Simulation summary

Mg3In2Ge3N8 (P-4), Na-on-Mg substitution (Na_Mg) (site 1 of 2), site fraction 1/6
functional: DFT (r2SCAN)
substitution energy: 3.10 eV

Ca5Ir3O12 (P-62m), Li-on-Ca substitution (Li_Ca) (6-fold site), site fraction 1/10
functional: hybrid DFT (HSE06)
substitution energy: 4.06 eV

In7As2Sb5 (P1), Sn-on-In substitution (Sn_In) (site 1 of 7), site fraction 1/14
functional: DFT (LDA)
remark: doubtful: it includes the strain energy of another functional's geometry
substitution energy: 0.50 eV

Mg6CdZnO8 (Cmmm), Cu substituting for Mg (site 2 of 2), 1 in 12
functional: DFT-PBEsol
substitution energy: 4.89 eV

VWCr2 (P4/mmm), Zr substituting for W, 1 in 8
functional: PET-OMat-S (machine-learned potential)
substitution energy: 1.16 eV

Ta2NbVN4 (P-6m2), Mn-on-vanadium substitution (Mn_V), site fraction 1/4
functional: BEEF-vdW
remark: doubtful
substitution energy: 2.19 eV

Y2AgZn4Al3 (C222), Cd substituting for Zn (site 2 of 3), 1 in 12
functional: r2SCAN+rVV10
substitution energy: 0.41 eV

GaAl5As3Sb3 (P3m1), Ge-on-As substitution (Ge_As) (next to 1 Al and 3 Ga), site fraction 1/12
functional: SevenNet-l3i5 (machine-learned potential)
substitution energy: 0.71 eV

Ga2Al (P4/mmm), Ge-on-Ga substitution (Ge_Ga), site fraction 1/36
functional: MACE-MPA-0 (machine-learned potential)
substitution energy: 0.26 eV

Fe2Al3Si (Fd-3m), Ni-on-Si substitution (Ni_Si), site fraction 1/4
functional: DFT (r2SCAN)
substitution energy: 1.22 eV

Mg12PtIn3 (P4/mmm), Sn-on-In substitution (Sn_In) (site 2 of 2), site fraction 1/6
functional: rMS-RPBEl
remark: doubtful: it includes the strain energy of another functional's geometry
substitution energy: -0.20 eV

BeHgS2 (R3m), Sb-on-Hg substitution (Sb_Hg), site fraction 1/13
functional: r2SCAN+SOC
remark: doubtful: it includes the strain energy of another functional's geometry
substitution energy: 1.42 eV

ZrTi2N4 (Cmcm), Ta-on-Ti substitution (Ta_Ti), site fraction 1/12
functional: hybrid DFT (HSE06)
substitution energy: -0.02 eV

hexagonal mercuric oxide, As-on-Hg substitution (As_Hg), site fraction 1/12
functional: r2SCAN+rVV10
remark: doubtful
substitution energy: -0.54 eV

Sn4S6SeTe (Cm), Sb-on-Sn substitution (Sb_Sn) (next to 5 S and 1 Te), site fraction 1/8
functional: AM05
remark: doubtful: it includes the strain energy of another functional's geometry
substitution energy: 0.76 eV

La3Ru (Pnma), Os-on-Ru substitution (Os_Ru), site fraction 1/8
functional: hybrid DFT (HSE06)
remark: doubtful: the cell isn't fully relaxed
substitution energy: 0.55 eV

calcium metagermanate wollastonite (P-1), Se-on-O substitution (Se_O) (site 8 of 9), site fraction 1/18
functional: DFT (r2SCAN)
substitution energy: 3.80 eV

Ti2Rh (I4/mmm), Cu-on-Ti substitution (Cu_Ti), site fraction 1/18
functional: rMS-RPBEl
remark: doubtful: it includes the strain energy of another functional's geometry
substitution energy: 1.50 eV

Be2GeSiP4 (I-4), Sn-on-P substitution (Sn_P), site fraction 1/16
functional: OFR2
remark: doubtful: it includes the strain energy of another functional's geometry
substitution energy: 2.25 eV

BaPt4Ge12 (Im-3), Ag-on-Pt substitution (Ag_Pt), site fraction 1/8
functional: DFT-PBEsol
substitution energy: 1.68 eV

MoAl5 (P6_322), Ge-on-Al substitution (Ge_Al) (site 2 of 3), site fraction 1/30
functional: DFT (r2SCAN)
substitution energy: 0.65 eV

Mg2Ge (P4/nmm), Pb substituting for Mg (12-fold site), 1 in 16
functional: SOGGA11
substitution energy: 1.27 eV

NiB4 (R-3m), N substituting for B (7-fold site), 1 in 52
functional: DFT-PBEsol
substitution energy: 1.11 eV

Ge2As2Te5 (P-3m1), Cl-on-Ge substitution (Cl_Ge), site fraction 1/8
functional: SCAN
remark: doubtful: it includes the strain energy of another functional's geometry
substitution energy: 0.25 eV